{"formula": "AlB5P4As2", "sg": "P3m1, No. 156", "case": "neutral boron vacancy defect (Vac(B)) (site 3 of 5), 36 atoms per supercell", "xc": "r2SCAN", "average outward movement of the atoms coordinating the defect site [Å]": 0.109, "displacement d_max of the most displaced host atom [Å]": 0.191}
{"formula": "YGeS", "sg": "I4/mmm, No. 139", "xc": "r2SCAN", "a [Å]": 3.773, "unit-cell parameter c [Å]": 17.67}